Calculated properties

- α-cristobalite SiO2(101) surface with 4.9 single silanol groups per nm², surface O atom (bonded to Si, and to Ta of the adsorbate; 0.1 Å above the adsorbate-free surface's top heavy atom) beside reacted Ta(NtBu)(NMe2)3 (turned into C10H29N4Ta (with H2 from the slab, on O)), surface coverage 0.61 nm⁻²: r2SCAN ΔSCF on r2SCAN+rVV10 geometries (remark: its lab check passed, but had no case like this; other products may be lower) O 1s binding energy (referenced to the vacuum level of the adsorbate-free surface, calibrated to one measured line) 536.70 eV, O 1s BE shift from the substrate signal -1.27 eV, initial-state component of the O 1s binding energy shift with respect to the substrate line -0.44 eV, final-state term of ΔEB(O 1s) relative to the substrate peak -0.83 eV
- monoclinic HfO2(-111) hydroxylated to 2.3 bridged and 2.3 terminal OH groups/nm², surface O atom (bonded to 3 Hf, and to Hf of the adsorbate; 1.5 Å below the adsorbate-free surface's top heavy atom) beside the adsorbed product of the step O-H* + O-Hf(NMe2)3* → (O)2Hf(NMe2)2* + HNMe2 (earlier: Hf(NMe2)4 binds at O-H and loses NMe2 as HNMe2), surface coverage 0.76 nm⁻²: HSE06 ΔSCF on r2SCAN+rVV10 geometries (remark: its lab check passed, but had no case like this; the product may have lower forms) O 1s binding energy (referenced to the vacuum level of the adsorbate-free surface, calibrated to one measured line) 535.34 eV, O 1s BE shift from the substrate signal 0.15 eV
- amorphous Al2O3 with 7.2 F atoms/nm², O atom (bonded to H and C, and to Al of the surface) of intact adsorbed EtOH, surface coverage 0.90 nm⁻²: PBEsol ΔSCF on r2SCAN+rVV10 geometries (remark: its lab check passed, but had no case like this; one small patch, and a learned potential made the glass; the surface is metastable, as it has a lower form) O 1s binding energy (referenced to the vacuum level of the adsorbate-free surface, calibrated to one measured line) 541.04 eV, O 1s BE shift from the substrate signal 3.30 eV
- Si(100)-(2×1), with one OH and one H on each dimer, and every OH on the same side of the row, O atom (in C7H6O; bonded to C, and to Si of the surface) of reacted benzaldehyde (inserted into a surface Si-Si bond), coverage 0.85 per nm²: r2SCAN ΔSCF on r2SCAN+rVV10 geometries (remark: its lab check passed, but had no case like this; other products may be lower) O 1s binding energy (referenced to the vacuum level of the adsorbate-free surface, calibrated to one measured line) 536.15 eV
- amorphous InGaZnO4 with 6.9 OH per nm², O atom (in C5H8InO3; bonded to C and In; one of 2 alike) of the adsorbed product of the step O-In(acac)2* + H2O → O-In(OH)(acac)* + Hacac (earlier: In(acac)3 binds at O-H and loses acac as Hacac), coverage 0.86 per nm²: HSE06 ΔSCF on r2SCAN+rVV10 geometries (remark: its lab check passed, but had no case like this; one small patch, and a learned potential made the glass; the surface is metastable, as it has a lower form; the product may have lower forms) O 1s binding energy (referenced to the vacuum level of the adsorbate-free surface, calibrated to one measured line) 536.66 eV, O 1s BE shift from the substrate signal 2.13 eV
- hydroxylated (0001) slab of wurtzite ZnO (bridging OH: 5.6 nm⁻²), surface O atom (bonded to H and Zn; accepting an H bond from O; 0.2 Å above the adsorbate-free surface's top heavy atom) beside the adsorbed product of the step O-H* + ZrCl4 → O-ZrCl3* + HCl, surface coverage 0.92 nm⁻²: PBEsol ΔSCF on r2SCAN+rVV10 geometries (remark: its lab check passed, but had no case like this; the slab has an unscreened polarization field; the slab's own field lowers the top's lines by roughly 0.2 eV against the substrate's; the product may have lower forms) O 1s binding energy (referenced to the vacuum level of the adsorbate-free surface, calibrated to one measured line) 534.22 eV, O 1s BE shift from the substrate signal 0.70 eV